Computed values

Mo$_{3}$Si in Pm$\bar{3}$n, cubic, Zn impurity, chemical-potential range limited by precipitation of the pure elements or by vacancies forming spontaneously, without other compounds as competing phases
functional: r2SCAN meta-GGA
remark: this method missed its lab check; this route is in doubt
equilibrium E$_{a}$ for Mo-vacancy-assisted diffusion from the ground-state site, Mo-rich: 6.22 eV
equilibrium activation energy for diffusion by the Mo vacancy mechanism, relative to its most stable site (Si-rich limit): 4.02 eV